Simulation summary

r2SCAN+rVV10 run on MnHfAs2 (P-3m1), neutral C interstitial, 32-atom cell finished: N(E) within ~0.4 eV of EF = 0.344 states/eV per atom, spin polarization near the Fermi level = 3.38 %, largest atomic spin magnetic moment = 4.176 μB
SOGGA run on Cu2HgGeSe2Te2 (C2), Au substituting for Hg, 1 in 4 finished: N(E) within ~0.4 eV of EF = 0.278 states/eV per atom
PBEsol run on Al7 Co1 Pd4 (Fd-3m), two solute atoms far from each other finished: N(E) within ~0.4 eV of EF = 0.583 states/eV per atom, spin polarization near the Fermi level = -34.29 %, total spin moment per cell = 2.321 μB, largest atomic spin magnetic moment = 1.397 μB
HSE06 run on Mo1 O8 W2 (Amm2), Nb_W center (7-fold site), 1 out of 6 finished: N(E) within ~0.4 eV of EF = 0.118 states/eV per atom
SG4 run on Ir2 Ni1 V3 (C2/m) finished: N(E) within ~0.4 eV of EF = 0.938 states/eV per atom
r²SCAN run on C1 Ga6 Ti10 (P-31m), Zn_Ga center, 1 out of 18 finished: N(E) within ~0.4 eV of EF = 0.861 states/eV per atom
HSE06 run on S1 Sc2 (P4/nmm) finished: N(E) within ~0.4 eV of EF = 0.513 states/eV per atom
r2SCAN+rVV10 run on L12-ordered CoPt3, Hf_Co center, 1 out of 8 finished: N(E) within ~0.4 eV of EF = 0.769 states/eV per atom, spin polarization near the Fermi level = -12.02 %, total spin moment per cell = 20.62 μB, largest atomic spin magnetic moment = 2.318 μB
MS-B86bl run on Ni2Ge (P63/mmc), Co substituting for Ni (14-fold site), 1 in 24 finished: N(E) within ~0.4 eV of EF = 0.581 states/eV per atom
r²SCAN run on Sr2TiGaO6 (Fm-3m), neutral O interstitial, 30-atom cell (remark: doubtful: the average over energy may be far from the value at the Fermi level itself, and can even change the other way) finished: N(E) within ~0.4 eV of EF = 0.356 states/eV per atom
r2SCAN+SOC run on Al1 Cu5 Pt6 (Cmmm) finished: N(E) within ~0.4 eV of EF = 0.587 states/eV per atom
r²SCAN run on Rh1 Sn2 (I4/mcm) finished: N(E) within ~0.4 eV of EF = 0.381 states/eV per atom
HSE06 run on Ag3 Al1 (C2/c), neutral Vac_Ag center (next to 9 Ag and 3 Al), 32 atoms/cell finished: N(E) within ~0.4 eV of EF = 0.260 states/eV per atom
HSE06 run on WPt2 (Immm) finished: N(E) within ~0.4 eV of EF = 0.416 states/eV per atom
r²SCAN run on Fe1 Rh2 S4 (I41/amd), neutral C_i center, 28 atoms/cell finished: N(E) within ~0.4 eV of EF = 0.547 states/eV per atom
HSE06 run on Al1 Nb14 Ti1 (P4/mmm) finished: N(E) within ~0.4 eV of EF = 1.004 states/eV per atom
HSE06 run on Ga3 Rh4 Sc1 (Pmmm), neutral Vac_Ga center (next to 6 Ga and 8 Rh), 32 atoms/cell finished: N(E) within ~0.4 eV of EF = 0.193 states/eV per atom
r²SCAN run on Si1 Zr2 (I4/mcm), Ir_Zr center, 1 out of 16 finished: N(E) within ~0.4 eV of EF = 0.552 states/eV per atom
rVV10 run on Mo3 Se7 Te1 V1 (Cm), As_Se center (site 3 of 5), 1 out of 28 finished: N(E) within ~0.4 eV of EF = 0.486 states/eV per atom
r²SCAN run on ZrPd14In (P4/mmm), neutral Zr-on-Pd antisite (site 2 of 5), 32-atom cell finished: N(E) within ~0.4 eV of EF = 0.801 states/eV per atom
r²SCAN run on NiCu15 (P-6m2), neutral O interstitial, 48-atom cell finished: N(E) within ~0.4 eV of EF = 0.340 states/eV per atom
r²SCAN run on PtPdNi2Si3Ge (Pm) finished: N(E) within ~0.4 eV of EF = 0.294 states/eV per atom, mixing energy relative to PtPdNi2Ge4 and PtPdNi2Si4 in the Pm structure = 1.984 meV per atom
r2SCAN+rVV10 run on CdO (Fm-3m), Lu substituting for Cd, 6.25% Lu finished: N(E) within ~0.4 eV of EF = 0.038 states/eV per atom
PBEsol run on Ge3 Mo5 (C2/c), Zn_Ge center (next to 10 Mo), 1 out of 12 finished: N(E) within ~0.4 eV of EF = 0.617 states/eV per atom
LDA (VWN) run on Cr3 P3 Ta2 Ti1 (Amm2) finished: N(E) within ~0.4 eV of EF = 0.635 states/eV per atom
PBEsol run on Ir2 Ni3 Pt2 (C2/m) finished: N(E) within ~0.4 eV of EF = 1.507 states/eV per atom, spin polarization near the Fermi level = -11.29 %, largest atomic spin magnetic moment = 0.495 μB
r2SCAN+SOC run on C1 Hf6 (P-31m) finished: N(E) within ~0.4 eV of EF = 0.709 states/eV per atom
r²SCAN run on Ag5Al7 (Pm), Cd substituting for Ag (site 1 of 4), 1 in 10 finished: N(E) within ~0.4 eV of EF = 0.294 states/eV per atom
PBEsol run on Mo1 O8 Ti1 V2 (Cmm2), F_O center (site 3 of 4), 1 out of 16 finished: N(E) within ~0.4 eV of EF = 0.516 states/eV per atom, spin polarization near the Fermi level = 32.46 %, total spin moment per cell = 7.545 μB, largest atomic spin magnetic moment = 1.153 μB
HSEsol run on Ir7 Rh3 (P-1) finished: N(E) within ~0.4 eV of EF = 0.751 states/eV per atom
r2SCAN+D3(BJ) run on rock-salt HfN (Fm-3m) finished: N(E) within ~0.4 eV of EF = 0.298 states/eV per atom
r2SCAN+SOC run on Ba1 Cu2 Rh1 (R3m), neutral Rh_Cu center (site 2 of 2), 32 atoms/cell (remark: doubtful: the average over energy may be far from the value at the Fermi level itself, and can even change the other way) finished: N(E) within ~0.4 eV of EF = 0.548 states/eV per atom